Crystal & Symmetry & System & Functional & Remark & Result & observed \\
\hline
FeNiP & P-62m, hexagonal & +1.8% [11-20]/[0001] shear strain & HSE & doubtful & elastic strain energy 0.737 meV/atom; tangential stress 1.084 GPa & - \\
stannite Cu2HgSe4Sn & - & - & HISS & - & calculated smallest direct gap 0.802 eV & band gap = 0.17 eV (stannite, 300 K, direct) \\
O8PbSiSn2 & C2/m, monoclinic & - & r²SCAN & doubtful: two programs disagree under PBEsol & isotropic average of the lattice thermal conductivity tensor at 300 K 10.02 W/mK; mean phonon thermal conductivity κph at 300 K, excluding phonon-isotope scattering 10.12 W/mK & - \\
Al6Sn5 & R-3c, rhombohedral & - & MACE-MPA-0 (machine-learned potential) & - & shear modulus (VRH average) 10.58 GPa; E_Hill 29.57 GPa; c11 62.81 GPa; c12 36.60 GPa; c13 40.66 GPa; c33 78.46 GPa & - \\
CsRbV2N4 & F-43m & - & GGA-PBEsol & - & electron band mass 0.21 m₀ & - \\
F4MoN2 & P-1, triclinic & - & rVV10 & - & softest optical mode frequency at q = 0 (negative if unstable) 28.24 cm^-1 & - \\
KSbTe2 & R3m, rhombohedral & - & r²SCAN & - & crystallographic density Dx 4.790 g/cc; average distance from each atom to its closest neighbor 3.213 Å; unit-cell parameter a 4.464 Å; c 25.07 Å; average distance from the K site to its 6 nearest neighbors 3.557 Å & - \\
Li2BiSbO4 & P2/m & - & GGA-PBEsol & - & calculated smallest direct gap 1.050 eV & - \\
CaGeP2 & I-42d, tetragonal & - & r²SCAN & - & calculated E_gap 1.10 eV & - \\
C6MoSi5 & P3m1, trigonal & - & MACE-MPA-0 (machine-learned potential) & - & c44 105.8 GPa; Poisson's ratio (Voigt–Reuss–Hill average) 0.235; polycrystalline P-wave velocity 9.754 km s⁻¹; polycrystalline transverse sound velocity 5.737 km s⁻¹; Debye temperature (elastic) 854.6 K & - \\
CaGaRh2Si & I4mm, tetragonal & at 10 gigapascals & HSE & - & mean atomic volume 16.1 Å³ per atom & - \\
phi-AgIn2 & I4/mcm, tetragonal & - & HSE & - & softest optical mode frequency at q = 0 (negative if unstable) 52.22 cm^-1 & - \\
InSiP & R3m & - & r²SCAN & - & mean atomic volume 23.7 Å³ per atom & - \\
Pd3Y2Zn & R-3m, rhombohedral & - & r²SCAN & without LO-TO splitting & highest optical phonon frequency at Γ 250 cm^-1 & - \\
Nb3Ru & Fm-3m & at 15 GPa & r²SCAN & - & mean atomic volume 15.6 Å³ per atom & - \\
ordered In0.75Al0.25Sb0.5As0.5 & C2, monoclinic & - & HSEsol+SOC & - & electron band mass 0.05 m₀ & - \\
MoW5 & P4/mmm, tetragonal & - & LDA & - & DOS near EF (about ±0.2 eV) 0.499 states/eV per atom & - \\
YOs & P63/mmc & - & HSE & - & calculated E_gap 0.00 eV & - \\
Br2HK & R-3m, rhombohedral & - & r²SCAN & - & hole conductivity effective mass (directional harmonic mean) 1.523 m₀ & - \\
ordered In0.4Al0.6As0.4Sb0.6 & R3m, rhombohedral & under biaxial strain of -4.5% in the (0001) plane & LDA & - & elastic strain energy 47.68 meV/atom; avg. in-plane stress (+ = tension) -6.414 GPa & - \\
MgPb2SSe3Sn & Pm, monoclinic & - & GGA-PBEsol & - & formation energy -0.67 eV/atom & - \\
ordered Hf0.25Zr0.5Ti0.25O2 & P-42m, tetragonal & under biaxial strain of -1% in the (100) plane & r²SCAN & - & softest optical mode frequency at q = 0 (negative if unstable) 114.8 cm^-1; ε∞ (isotropic average) 5.244; orientationally averaged refractive index in the long-wavelength limit 2.290 & - \\
Mo5Sc & P4/mmm, tetragonal & - & HSE & - & formation energy 0.09 eV/atom & - \\
AuCa3Pd2 & P4/mmm, tetragonal & - & vdW-DF & doubtful: it includes the strain energy of another functional's geometry & formation energy -0.84 eV/atom & - \\
AsCuPtS2 & Cmc21, orthorhombic & - & GGA-PBEsol & - & DOS near EF (about ±0.4 eV) 0.209 states/eV per atom; highest zone-center phonon frequency of the computed cell 369.8 cm^-1 & - \\
KCuS & Cmcm & - & HSE & - & calculated E_gap 3.02 eV & - \\
ordered Ga0.4Al0.6Bi & I-4m2, tetragonal & using the Ga2Al3Sb5 cell parameters & r²SCAN & without LO-TO splitting & highest optical phonon frequency at Γ 345 cm^-1 & - \\
KLiSO4 & F-43m & - & vdW-DF2 & - & Poisson's ratio (Voigt–Reuss–Hill average) 0.371 & - \\
CaMgTl2Br5Cl & P1 & - & r²SCAN & doubtful & hole conductivity effective mass (directional harmonic mean) 1.599 m₀ & - \\
Cd2SeTe & P4/nmm & - & r²SCAN & - & formation energy -0.51 eV/atom & - \\
AgGa5S4Se4 & P-42m & - & GGA-PBEsol & - & c33 49.92 GPa; c44 20.23 GPa; highest zone-center phonon frequency of the computed cell 349.0 cm^-1; Poisson's ratio (Voigt–Reuss–Hill average) 0.289; polycrystalline P-wave velocity 3.785 km s⁻¹; polycrystalline transverse sound velocity 2.061 km s⁻¹ & - \\
Ti3AuRh2 & P4/mmm & - & r²SCAN & - & DOS near EF (about ±0.2 eV) 0.810 states/eV per atom; spin polarisation of the electronic states near the Fermi level 2.91 %; maximum local spin moment 0.776 μ_B & - \\